First-principles data

DFT-HSE06 gives a copper atom occupying a silver lattice site (CuAg) in Ti2Ag (I4/mmm, No. 139) (1/9 substitution) a substitutional energy of 0.0 eV. DFT-HSE06 predicts that a phosphorus atom occupying a carbon lattice site (PC) (3-fold site) in Y2Cr2C3 (C2/m, No. 12) (1/12 substitution) has a substitutional energy of -0.8 eV. r²SCAN+rVV10 gives an arsenic atom occupying a selenium lattice site (AsSe) (site 1 of 2) in CdSe (Pmmn, No. 59) (1/12 substitution) a substitutional energy of 2.1 eV. vdW-DF-cx predicts that an antimony atom occupying a selenium lattice site (SbSe) (next to 1 Cu and 1 Nb) in KCu2NbSe4 (Pm, No. 6) (1/16 substitution) (remark: doubtful: it includes the strain energy of another functional's geometry) has a substitutional energy of 2.4 eV.